{"compound": "NbMoSe2Te2", "space_group": "P3m1", "method": "HSE06 hybrid DFT", "net magnetic moment μ [μB/atom]": 0.15}
{"compound": "SrZrF6", "space_group": "P312", "method": "r2SCAN meta-GGA", "average volume per atom [Å3/atom]": 18.2}
{"compound": "NiAl2", "space_group": "Pnnm", "system": "same cell size and shape as NiSi2", "method": "GGA-PBEsol", "D(E) averaged from about 0.4 eV below to about 0.4 eV above EF [states/eV per atom]": 0.486, "maximum zone-centre phonon frequency ω_max of the modelled cell [cm^-1]": 473.4}
{"compound": "MgSn", "space_group": "Pm-3m", "method": "HSE03", "calculated band-gap energy [eV]": 0.00}
{"compound": "Ge3C", "space_group": "R3m", "method": "HSE06 hybrid DFT", "D(E) averaged from about 0.2 eV below to about 0.2 eV above EF [states/eV per atom]": 0.104}
{"compound": "ZnIn", "space_group": "P63/mmc", "method": "rSCAN", "D(E) averaged from about 0.2 eV below to about 0.2 eV above EF [states/eV per atom]": 0.294, "mean Fermi speed [10⁵ m/s]": 12.52}
{"compound": "LaZrBi", "space_group": "P4/nmm", "method": "MACE-MPA-0 (machine-learned potential)", "elastic tensor component C44 [GPa]": 16.14, "Hill-averaged Poisson ratio": 0.365, "polycrystalline P-wave velocity [km/s]": 3.347, "polycrystalline shear wave velocity [km/s]": 1.542, "elastic-constant Debye temperature TD [K]": 167.7}
{"compound": "WTiMo2S8", "space_group": "P-6m2", "method": "vdW-DF2", "D(E) averaged from about 0.4 eV below to about 0.4 eV above EF [states/eV per atom]": 0.189}
{"compound": "ReAlGe", "space_group": "P4/nmm", "method": "AM05", "calculated band-gap energy [eV]": 0.18}
{"compound": "Li2AgPSe2S2", "space_group": "Fmm2", "method": "r2SCAN+D4", "remark": "doubtful", "electron effective mass [m_0]": 0.54}
{"compound": "Sn3Ge2Si3", "space_group": "P3m1", "system": "1.5 GPa", "method": "GGA-PBEsol", "remark": "without LO-TO splitting", "highest-frequency Γ mode without LO–TO splitting [cm^-1]": 373}
{"compound": "Sn2Ge5C", "space_group": "Cmm2", "method": "PBEsol+D3", "D(E) averaged from about 0.4 eV below to about 0.4 eV above EF [states/eV per atom]": 0.185}